compound; symmetry; method; calculated Eg (direct) [eV]; calculated fundamental gap including spin–orbit effects [eV]; calculated minimum vertical band gap in the presence of SOC [eV]
TaHPo2; R3m, #160; HSE06 hybrid DFT; 1.89; 0.94; 1.39